DFT results

| Formula | System | Theory | Remark | Result |
|---|---|---|---|---|
| amorphous SiO2 with a free OH coverage of 1.4 per nm² | ligand transfer O* + SOBr2 → O-SOBr* + Br*, which hands Br to a top Si atom (originally bonded to 4 O), 1.45 nm^2 surface supercell | transition-state theory on rev-vdW-DF2//r²SCAN+rVV10 | not checked against measurements; a lower path may exist; one patch of a glass that a learned potential made; the barrier may be largely the molecule's release from another site; the site is in a strained three-membered ring; the surface is metastable, as it has a lower form | log10 of the rate per vacant site in s⁻¹ for barrier crossing from the gas phase, 1 Torr and 150 °C -12.7; log10 of the rate per vacant site in s⁻¹ for barrier crossing from the gas phase, 1 Torr and 250 °C -10.3; log10 of the rate per vacant site in s⁻¹ for barrier crossing from the gas phase, 1 Torr and 350 °C -8.6; base-10 logarithm of the forward rate constant in s⁻¹ at 150 °C, with the adsorbed state as the initial state -6.7; base-10 logarithm of the forward rate constant in s⁻¹ at 250 °C, with the adsorbed state as the initial state -2.9; base-10 logarithm of the forward rate constant in s⁻¹ at 350 °C, with the adsorbed state as the initial state -0.4 |
| Ge(111), with one Br on each top Ge atom | etch step (*Ge)3GeBr + NH3(g) → (*Ge)3Ge(NH2) + HBr(g) (NH3 replacing Br), 1.25 nm² cell | transition-state theory on HSE06-D3(BJ)//r²SCAN+rVV10 with a ωB97M-V cluster correction | r2SCAN+rVV10 missed its lab check on barriers; a higher saddle may lie on the way; other bonds change too | log10 of the rate per vacant site in s⁻¹ for barrier crossing from the gas phase, 1 Torr and 25 °C -15.9; log10 of the rate per vacant site in s⁻¹ for barrier crossing from the gas phase, 1 Torr and 250 °C -8.5; log10 of the rate per vacant site in s⁻¹ for barrier crossing from the gas phase, 1 Torr and 600 °C -4.5; base-10 logarithm of the forward rate constant in s⁻¹ at 25 °C, with the adsorbed state as the initial state -9.1 |
| otherwise H-covered Si(001)-(2×1) with SB steps (rebonded) | reaction BCl3(g) → BCl2* + Cl* (dissociative adsorption) at the two atoms of the upper terrace's last dimer (bare Si and bare Si), periodic surface cell, 4.73 nm² | transition-state theory on HSE06-D3(BJ)//r²SCAN+rVV10 | r2SCAN+rVV10 missed its lab check on barriers; a bare dimer is flat rather than buckled in some state; a barrierless path may exist | log₁₀ of the rate of crossing the barrier from the gas, per free site, in s⁻¹, at p = 1 Torr and T = 600 °C 4.3; log₁₀ of the rate of crossing the barrier from the gas, per free site, in s⁻¹, at p = 1 Torr and T = 800 °C 4.1; log₁₀ of the rate of crossing the barrier from the gas, per free site, in s⁻¹, at p = 1 Torr and T = 1000 °C 3.9 |
| β-phase Si3N4(0001) with mixed surface termination, 6.0 NH2 plus 6.0 NH per nm² | etch step (*N)2(*NH)SiF + HF(g) → (*N)2SiF2···*NH2 (HF adding across the Si-N back bond (to *NH)), 1.50 nm^2 surface supercell | transition-state theory on r²SCAN+rVV10 | this method missed its lab check on barriers | log10 of the rate per vacant site in s⁻¹ for barrier crossing from the gas phase, 1 Torr and 250 °C -3.7; log10 of the rate per vacant site in s⁻¹ for barrier crossing from the gas phase, 1 Torr and 600 °C -1.3; base-10 logarithm of the forward rate constant in s⁻¹ at 25 °C, with the adsorbed state as the initial state -11.6; base-10 logarithm of the forward rate constant in s⁻¹ at 250 °C, with the adsorbed state as the initial state -1.3; base-10 logarithm of the forward rate constant in s⁻¹ at 600 °C, with the adsorbed state as the initial state 4.2 |